rearranged form of bare β-Si3N4(0001), after replacing 2 N by 3 O at 1.3 places per nm², 1.50 nm² cell by rev-vdW-DF2//r2SCAN+rVV10 (remark: a rebuilt layer, which a real surface needn't reach) → modification-induced vacuum level shift, measured against the potential deep inside the slab 0.08 eV